DFT results

| Crystal | Case | Method | Remark | Estimated outward kinetic energy of the ejected NH3 after a recoil of 1.191 eV [eV] | Estimated outward kinetic energy of the ejected NH3 after a recoil of 1.944 eV [eV] |
|---|---|---|---|---|---|
| pristine TiN(100) after an uptake of 11.2 H atoms nm⁻² | recoil ejection of NH3 from the surface, whole NH3 group kicked along the outward surface normal, 1 N–Ti bond to the surface, group's N atom 0.49 Å below the topmost atom, 0.71 nm² cell, 0 K | r2SCAN molecular dynamics | not checked against measurements | 0.07 | 0.78 |